Q: What does HSE06 give for tetragonal Ni3Pt5Si4 (I-42m, #121) (ordered, space group I-42m, 75% unlike pairs)?
A: The calculated bandgap is 0.00 eV.

Q: What does PET-OMat-S (machine-learned potential) give for cubic CoCuScSn (F-43m, #216)?
A: The incompressibility is 116 GPa.